Calculated properties

Task: estimate the DFT (r2SCAN) result for N replacing Se (N_{Se}) in Zr₅Sb₃Se (P6₃/mcm, No. 193) (sublattice concentration 1/4).
Answer: substitutional energy -0.92 eV

Q: What does DFT (PBEsol) give for CoNi₃Cu₂(110) surface (P4mm, No. 99) (7.0 Å thick)?
A: The net magnetization is 0.56 μB/atom.